First-principles data

Ca2NiCuSn4 in Amm2, No. 38 / DFT-r2SCAN / average volume per atom: 23.4 Å^3/atom
LaSeO3F in P-1, (100) surface, 9.2 Å film / DFT-r2SCAN / average nearest-neighbor distance ⟨dNN⟩: 1.860 angstrom / extent of the slab's atomic coordinates along the surface normal: 8.749 angstrom / shortest interatomic distance: 1.668 angstrom
CrV2MoN4(11-20) slab in P3m1, No. 156, 4.1-Å-thick slab / DFT-HSE06 / density of electronic states g(E) within roughly 0.2 eV on either side of the Fermi level: 0.440 states/eV per atom
SrAuAs(11-20) slab in P63/mmc, No. 194, 8.9-Å-thick slab / DFT-PBEsol / EA: 3.44 eV
thortveitite-type indium disilicate, silicon-site tungsten, x_W = 25% / DFT-r2SCAN / total spin magnetic moment of the cell: 1.969 μB
HfIn2 in Cmmm, No. 65 / DFT-HSE06 / calculated bandgap energy: 0.00 eV
Ta5VMo4 in P4/mmm, (110) surface, 9.0 Å film / DFT-HSE06 / calculated bandgap energy: 0.00 eV
enargite-type Cu3SbS4, antimony-site gold, sublattice concentration 1/4 / DFT-r2SCAN / unit-cell edge length a: 7.524 angstrom / b: 6.496 angstrom / lattice constant c: 6.257 angstrom / ⟨d⟩ from the doped site to its 4 NNs: 2.418 angstrom / change in average atomic volume: -1.232 %
PdNi, (001) film, ~9 Å thick ({311} of the parent cubic lattice), outermost Pd replaced by Pt / DFT (LDA) / E_vac − EF: 5.76 eV
LuAgTe2(11-20) slab in P-3m1, No. 164, 10.6-Å-thick slab / HLE17 (remark: doubtful: the run may have ended in a false, metastable or unconverged electronic or spin state) / VBM depth below vacuum: 6.29 eV
Hf3TiAl8 in R3m, No. 160, titanium-site niobium, sublattice concentration 1/4 / DFT (LDA) / density of electronic states g(E) within roughly 0.4 eV on either side of the Fermi level: 0.437 states/eV per atom
LaYBC2 in I4mm, No. 107 / PET-OMat-S (machine-learned potential) / formation enthalpy: -0.38 eV/atom